Relaxed structures from a DFT study of RuF5 adsorbed on Ru(0001) precovered with 7.9 CO per nm²

They can include metastable forms and reference structures, such as a clean host or a free molecule. Learned potentials proposed many of the starting structures, and made any amorphous part.

A slab (C8F5O8Ru65), relaxed in rev-vdW-DF2 with the first 32 atoms held:
86
Lattice="10.8425 0 0 -5.4212 9.3898 0 0 0 22.5" pbc="T T F"
Ru 0 1.565 6
Ru 2.711 1.565 6
Ru 5.421 1.565 6
Ru 8.132 1.565 6
Ru -1.355 3.912 6
Ru 1.355 3.912 6
Ru 4.066 3.912 6
Ru 6.777 3.912 6
Ru -2.711 6.26 6
Ru 0 6.26 6
Ru 2.711 6.26 6
Ru 5.421 6.26 6
Ru -4.066 8.607 6
Ru -1.355 8.607 6
Ru 1.355 8.607 6
Ru 4.066 8.607 6
Ru 1.355 0.783 8.138
Ru 4.066 0.783 8.138
Ru 6.777 0.783 8.138
Ru 9.487 0.783 8.138
Ru 0 3.13 8.138
Ru 2.711 3.13 8.138
Ru 5.421 3.13 8.138
Ru 8.132 3.13 8.138
Ru -1.355 5.477 8.138
Ru 1.355 5.477 8.138
Ru 4.066 5.477 8.138
Ru 6.777 5.477 8.138
Ru -2.711 7.825 8.138
Ru 0 7.825 8.138
Ru 2.711 7.825 8.138
Ru 5.421 7.825 8.138
Ru 0.014 1.573 10.223
Ru 4.075 3.909 10.238
Ru 6.783 3.931 10.243
Ru -2.723 6.244 10.225
Ru 2.706 6.257 10.24
Ru 2.73 1.549 10.257
Ru 5.434 1.55 10.27
Ru 8.133 1.554 10.272
Ru -1.35 3.912 10.254
Ru 1.359 3.929 10.266
Ru 0.006 6.258 10.264
Ru 5.439 6.272 10.279
Ru -4.077 8.606 10.29
Ru -1.355 8.61 10.255
Ru 1.381 8.607 10.285
Ru 4.063 8.608 10.307
Ru 1.395 0.811 12.341
Ru 4.056 0.773 12.337
Ru 9.511 0.874 12.338
Ru 0.013 3.124 12.309
Ru 6.822 0.761 12.358
Ru 2.689 3.12 12.406
Ru 5.421 3.101 12.38
Ru 8.142 3.134 12.388
Ru 4.092 5.447 12.377
Ru -1.341 5.472 12.427
Ru 1.355 5.463 12.355
Ru 6.76 5.464 12.359
Ru -2.724 7.845 12.421
Ru 2.635 7.752 12.387
Ru 5.416 7.81 12.382
Ru 0.011 7.856 12.388
C -2.709 6.317 13.834
C -0.133 4.994 13.929
C -2.899 9.162 13.919
C 5.316 2.572 14.218
C 2.373 3.017 14.284
C 8.224 3.181 14.306
C 4.311 5.363 14.281
C -0.082 8.022 14.306
F 7.34 0.544 14.403
F -0.588 1.183 14.351
Ru 3.704 8.902 14.419
F 2.507 7.315 14.473
F 5.425 7.891 14.494
O -2.91 6.195 14.998
O 2.521 0.013 15.068
O 0.087 4.888 15.077
O 5.254 2.277 15.331
O 2.192 2.95 15.418
O 4.442 5.3 15.421
O -0.181 8.101 15.445
O 8.28 3.225 15.451
F 3.584 9.079 16.284

A slab (C8F5O8Ru65), relaxed in rev-vdW-DF2 with the first 32 atoms held:
86
Lattice="10.8425 0 0 -5.4212 9.3898 0 0 0 22.5" pbc="T T F"
Ru 0 1.565 6
Ru 2.711 1.565 6
Ru 5.421 1.565 6
Ru 8.132 1.565 6
Ru -1.355 3.912 6
Ru 1.355 3.912 6
Ru 4.066 3.912 6
Ru 6.777 3.912 6
Ru -2.711 6.26 6
Ru 0 6.26 6
Ru 2.711 6.26 6
Ru 5.421 6.26 6
Ru -4.066 8.607 6
Ru -1.355 8.607 6
Ru 1.355 8.607 6
Ru 4.066 8.607 6
Ru 1.355 0.783 8.138
Ru 4.066 0.783 8.138
Ru 6.777 0.783 8.138
Ru 9.487 0.783 8.138
Ru 0 3.13 8.138
Ru 2.711 3.13 8.138
Ru 5.421 3.13 8.138
Ru 8.132 3.13 8.138
Ru -1.355 5.477 8.138
Ru 1.355 5.477 8.138
Ru 4.066 5.477 8.138
Ru 6.777 5.477 8.138
Ru -2.711 7.825 8.138
Ru 0 7.825 8.138
Ru 2.711 7.825 8.138
Ru 5.421 7.825 8.138
Ru 2.731 1.557 10.223
Ru 8.146 1.556 10.244
Ru 1.364 3.904 10.236
Ru 5.419 6.27 10.228
Ru -1.343 8.62 10.234
Ru 1.346 8.586 10.233
Ru 0.003 1.556 10.257
Ru 5.418 1.582 10.272
Ru -1.367 3.914 10.285
Ru 4.083 3.913 10.287
Ru 6.797 3.909 10.305
Ru -2.705 6.249 10.283
Ru 2.711 6.245 10.253
Ru 0 6.253 10.284
Ru -4.066 8.602 10.254
Ru 4.085 8.622 10.27
Ru 4.08 0.776 12.346
Ru 9.486 0.78 12.346
Ru 4.039 5.495 12.336
Ru 6.751 5.575 12.347
Ru 5.421 7.83 12.337
Ru 6.734 0.727 12.37
Ru 1.35 0.772 12.412
Ru 8.201 3.045 12.379
Ru -0.013 3.132 12.371
Ru 5.419 3.118 12.383
Ru 2.723 3.157 12.416
Ru -1.402 5.454 12.383
Ru 1.359 5.484 12.412
Ru -2.685 7.826 12.388
Ru -0.003 7.817 12.362
Ru 2.747 7.831 12.399
C 2.733 1.623 13.834
C 0.223 0.123 13.911
C 2.806 4.502 13.924
C 0.462 6.488 13.93
C 6.358 0.535 14.245
C 0.053 3.212 14.299
C 3.042 7.764 14.287
C -2.584 7.851 14.307
Ru 7.102 4.149 14.412
F -1.964 5.166 14.408
F 6.047 5.866 14.359
F 8.27 2.534 14.456
F 5.371 3.157 14.491
O 2.886 1.515 15.004
O 0.01 0.024 15.062
O 2.918 4.693 15.078
O 0.318 6.542 15.094
O 6.154 0.413 15.371
O 0.137 3.244 15.441
O 3.188 7.704 15.426
O -2.539 7.888 15.452
F 7.227 4.291 16.278

A slab (C8F5O8Ru65), relaxed in rev-vdW-DF2 with the first 32 atoms held:
86
Lattice="10.8425 0 0 -5.4212 9.3898 0 0 0 22.5" pbc="T T F"
Ru 0 1.565 6
Ru 2.711 1.565 6
Ru 5.421 1.565 6
Ru 8.132 1.565 6
Ru -1.355 3.912 6
Ru 1.355 3.912 6
Ru 4.066 3.912 6
Ru 6.777 3.912 6
Ru -2.711 6.26 6
Ru 0 6.26 6
Ru 2.711 6.26 6
Ru 5.421 6.26 6
Ru -4.066 8.607 6
Ru -1.355 8.607 6
Ru 1.355 8.607 6
Ru 4.066 8.607 6
Ru 1.355 0.783 8.138
Ru 4.066 0.783 8.138
Ru 6.777 0.783 8.138
Ru 9.487 0.783 8.138
Ru 0 3.13 8.138
Ru 2.711 3.13 8.138
Ru 5.421 3.13 8.138
Ru 8.132 3.13 8.138
Ru -1.355 5.477 8.138
Ru 1.355 5.477 8.138
Ru 4.066 5.477 8.138
Ru 6.777 5.477 8.138
Ru -2.711 7.825 8.138
Ru 0 7.825 8.138
Ru 2.711 7.825 8.138
Ru 5.421 7.825 8.138
Ru 0.012 1.578 10.218
Ru -1.352 3.904 10.238
Ru 4.081 3.908 10.243
Ru 6.778 3.917 10.25
Ru -2.705 6.251 10.224
Ru 2.73 1.557 10.257
Ru 5.435 1.556 10.274
Ru 8.136 1.557 10.279
Ru 1.359 3.923 10.258
Ru 0.011 6.257 10.256
Ru 2.711 6.258 10.253
Ru 5.427 6.265 10.275
Ru -4.076 8.599 10.297
Ru -1.365 8.603 10.267
Ru 1.372 8.606 10.285
Ru 4.065 8.608 10.311
Ru 1.392 0.807 12.341
Ru 4.058 0.78 12.334
Ru 0.011 3.113 12.284
Ru 1.381 5.477 12.311
Ru 6.816 0.764 12.353
Ru 9.518 0.874 12.35
Ru 2.671 3.132 12.423
Ru 5.412 3.096 12.394
Ru 8.151 3.135 12.39
Ru -1.302 5.473 12.379
Ru 4.072 5.451 12.38
Ru 6.81 5.516 12.391
Ru -2.715 7.849 12.361
Ru -0.004 7.846 12.4
Ru 2.632 7.759 12.389
Ru 5.419 7.813 12.383
C -2.947 9.181 13.881
C -0.571 5.23 14.13
C 5.236 2.591 14.232
C 7.177 5.865 14.239
C 2.197 3.04 14.265
C 8.199 3.103 14.307
C 4.163 5.346 14.292
C -0.14 8.078 14.302
F 7.287 0.559 14.405
F -0.628 1.182 14.375
Ru 3.648 8.919 14.429
F 2.447 7.33 14.474
F 5.362 7.903 14.506
O -2.937 9.335 15.048
O -0.217 5.105 15.227
O 5.141 2.302 15.345
O 1.927 2.983 15.385
O 4.22 5.273 15.437
O 7.354 6.038 15.365
O -0.247 8.207 15.437
O 8.232 3.107 15.455
F 3.509 9.085 16.296

A slab (C8F5O8Ru65), relaxed in rev-vdW-DF2 with the first 32 atoms held:
86
Lattice="10.8425 0 0 -5.4212 9.3898 0 0 0 22.5" pbc="T T F"
Ru 0 1.565 6
Ru 2.711 1.565 6
Ru 5.421 1.565 6
Ru 8.132 1.565 6
Ru -1.355 3.912 6
Ru 1.355 3.912 6
Ru 4.066 3.912 6
Ru 6.777 3.912 6
Ru -2.711 6.26 6
Ru 0 6.26 6
Ru 2.711 6.26 6
Ru 5.421 6.26 6
Ru -4.066 8.607 6
Ru -1.355 8.607 6
Ru 1.355 8.607 6
Ru 4.066 8.607 6
Ru 1.355 0.783 8.138
Ru 4.066 0.783 8.138
Ru 6.777 0.783 8.138
Ru 9.487 0.783 8.138
Ru 0 3.13 8.138
Ru 2.711 3.13 8.138
Ru 5.421 3.13 8.138
Ru 8.132 3.13 8.138
Ru -1.355 5.477 8.138
Ru 1.355 5.477 8.138
Ru 4.066 5.477 8.138
Ru 6.777 5.477 8.138
Ru -2.711 7.825 8.138
Ru 0 7.825 8.138
Ru 2.711 7.825 8.138
Ru 5.421 7.825 8.138
Ru 2.722 1.554 10.243
Ru 2.705 6.242 10.218
Ru -2.7 6.259 10.224
Ru 0.009 6.26 10.238
Ru -1.358 8.604 10.25
Ru 0.002 1.566 10.253
Ru 5.436 1.558 10.274
Ru 8.141 1.551 10.285
Ru -1.347 3.904 10.256
Ru 1.348 3.904 10.258
Ru 4.083 3.9 10.257
Ru 6.775 3.922 10.267
Ru 5.423 6.272 10.297
Ru -4.067 8.599 10.275
Ru 1.365 8.607 10.279
Ru 4.065 8.608 10.311
Ru 0.013 3.107 12.312
Ru 5.419 3.138 12.335
Ru 4.063 5.433 12.341
Ru 1.375 5.476 12.283
Ru 2.647 7.752 12.349
Ru 1.381 0.79 12.379
Ru 4.091 0.807 12.395
Ru 6.812 0.756 12.353
Ru 9.505 0.883 12.388
Ru 8.111 3.122 12.4
Ru 2.69 3.162 12.424
Ru -1.325 5.433 12.379
Ru 6.754 5.47 12.36
Ru -2.728 7.777 12.39
Ru 0.006 7.804 12.39
Ru 5.431 7.832 12.383
C 5.49 5.004 13.881
C -0.758 4.913 14.13
C 4.436 1.189 14.238
C -2.842 7.291 14.241
C 1.513 0.765 14.292
C 7.834 3.116 14.301
C 2.536 3.613 14.268
C 0.066 7.766 14.307
F 7.226 0.445 14.405
F 2.737 6.989 14.373
Ru 3.591 8.81 14.428
F 9.781 1.257 14.474
F 5.328 7.836 14.506
O 5.358 4.918 15.047
O -0.475 4.665 15.227
O 1.602 0.751 15.438
O 4.636 1.407 15.352
O 7.665 3.138 15.436
O 2.452 3.874 15.388
O -2.9 7.053 15.367
O 0.086 7.729 15.454
F 3.379 8.846 16.295
